Calculated properties

Task: estimate the HSE result for a lutetium atom occupying a hafnium lattice site complexed with a lutetium atom occupying a hafnium lattice site in monoclinic hafnium(IV) oxide (charge -1, spin 1/2, about C1 symmetry, nucleus: Hf with 7 O at 2.05 to 2.21 Å, 2.1 Å from the atom with the most spin) (remark: this charge is never the stable one; the isotropic part lacks core polarization).
Answer: principal ¹⁷⁷Hf hyperfine value (smallest in size) -19.8 MHz, principal ¹⁷⁷Hf hyperfine value (middle in size) -21.0 MHz and principal ¹⁷⁷Hf hyperfine value (largest in size) -22.8 MHz